Simulation summary

Q: What does SCAN give for AuAg in Pm-3m?
A: The density of states within about 0.2 eV of the Fermi level is 0.276 states/eV per atom and the energy relative to the I41/amd structure is 53.59 meV/atom.